Sn₂La₆CN in No. 225; r²SCAN; N(EF) with SOC 0.56 per eV per atom
Au₄Zn₃ intermetallic in No. 166; r²SCAN; N(EF) with SOC 0.28 per eV per atom
CaY2HfN4 in P2/m; r²SCAN; N(EF) with SOC 0.008 per eV per atom; E_coh with spin-orbit coupling 6.22 eV atom⁻¹
Nb₁₄MoPt intermetallic in No. 123; r²SCAN; N(EF) with SOC 0.87 per eV per atom
Rh₅IrPd₂ intermetallic in No. 139; r²SCAN; N(EF) with SOC 1.28 per eV per atom
AgTeSe₃ in No. 12; r2SCAN+rVV10; N(EF) with SOC 0.26 per eV per atom
YMg₅Au₆ intermetallic in No. 10; r²SCAN; N(EF) with SOC 0.34 per eV per atom
Au₇Ge (gold germanide) in No. 225; r²SCAN; N(EF) with SOC 0.27 per eV per atom
ScCoSn2 in Cmcm; r²SCAN; N(EF) with SOC 0.39 per eV per atom
As₈Te₃ in No. 166; r2SCAN+rVV10; N(EF) with SOC 0.07 per eV per atom
Co4Ir3 in P-1; r²SCAN; N(EF) with SOC 1.00 per eV per atom; E_coh with spin-orbit coupling 5.31 eV atom⁻¹
Cs₂BiTe₃ (cesium bismuth telluride) in No. 63; r2SCAN+rVV10; N(EF) with SOC 0.13 per eV per atom
Ni₈Pt₆Al intermetallic in No. 2; r²SCAN; N(EF) with SOC 0.99 per eV per atom; E_coh with spin-orbit coupling 4.94 eV atom⁻¹
MoPd₅Pt₂ intermetallic in No. 55; r²SCAN; N(EF) with SOC 0.84 per eV per atom
Ca₅Au₂In intermetallic in No. 140; r²SCAN; N(EF) with SOC 0.54 per eV per atom
MgPd₂Sn₂ intermetallic in No. 59; r²SCAN; N(EF) with SOC 0.29 per eV per atom
ScHf₆Zr intermetallic in No. 38; r²SCAN; N(EF) with SOC 0.62 per eV per atom; E_coh with spin-orbit coupling 5.72 eV atom⁻¹
NiPd6Pt2 in C2/m; r²SCAN; N(EF) with SOC 1.24 per eV per atom
Hf₅Fe₆Al intermetallic in No. 71; r²SCAN; N(EF) with SOC 0.23 per eV per atom; E_coh with spin-orbit coupling 5.26 eV atom⁻¹
BaLa₂Au₆ intermetallic in No. 191; r²SCAN; N(EF) with SOC 0.59 per eV per atom
SnSbP in No. 8; r2SCAN+rVV10; N(EF) with SOC 0.21 per eV per atom
SrCaPt intermetallic in No. 62; r²SCAN; N(EF) with SOC 0.28 per eV per atom
Sc₆Pt₅Zn intermetallic in No. 71; r²SCAN; N(EF) with SOC 0.52 per eV per atom; E_coh with spin-orbit coupling 5.43 eV atom⁻¹
TaCrNi6 in Pmm2; r²SCAN; N(EF) with SOC 0.70 per eV per atom; E_coh with spin-orbit coupling 4.95 eV atom⁻¹
Zr₂Nb₄Au₃C₃ (zirconium niobium gold carbide) in No. 15; r²SCAN; N(EF) with SOC 0.55 per eV per atom
CaHf₄Ir₅ intermetallic in No. 123; r²SCAN; N(EF) with SOC 0.59 per eV per atom; E_coh with spin-orbit coupling 6.71 eV atom⁻¹
V₄Rh₄Pt₅ intermetallic in No. 87; r²SCAN; N(EF) with SOC 0.74 per eV per atom; E_coh with spin-orbit coupling 5.49 eV atom⁻¹
Na2CuMnI6 in R3; r2SCAN+U+rVV10; N(EF) with SOC 0.66 per eV per atom
CaIrSn5 in P4/mmm; r²SCAN; N(EF) with SOC 0.33 per eV per atom
Mg2Pd9Au in P4/mmm; r²SCAN; N(EF) with SOC 0.89 per eV per atom
Mo₃AuN (molybdenum gold nitride) in No. 221; r²SCAN; N(EF) with SOC 0.82 per eV per atom
CaPtSn intermetallic in No. 189; r²SCAN; N(EF) with SOC 0.38 per eV per atom